Simulation summary

Formula & Space group & System & Theory & Remark & Surface energy per unit area [J/m^2] \\
\hline
Ba2Pd6CuP & R-3m & (11-20) surface, 13.6 Å thick layer & HSEsol & doubtful: it includes the strain energy of another functional's geometry & 0.9 \\
D024 TiPt3 & P63/mmc & (0001) surface, 15.7 Å film & HSEsol & doubtful: it includes the strain energy of another functional's geometry & 2.3 \\
FeCoPt2 & Pmmm & (110) surface, 4.3 Å film & PET-OMat-S (machine-learned potential) & - & 1.6 \\
Sr2GeNAs & P21/m & (010) surface, 5.9 Å thick layer & mBEEF & doubtful: it includes the strain energy of another functional's geometry & 0.5 \\
CrRh2 & I4/mmm & (001) surface, 11.0 Å thick layer & PET-OMat-S (machine-learned potential) & - & 2.1 \\
BaZnIn & C2/m & (010) surface, 5.0 Å thick layer & PBEsol & - & 0.6 \\
ScBN2 & C2/m & (001) surface, 9.8 Å thick layer & PET-OMAD-S (machine-learned potential) & - & 0.3 \\
Ta2MoN3 & Pmc21 & (110) surface, 8.2 Å thick layer & HISS & doubtful: it includes the strain energy of another functional's geometry & 2.4 \\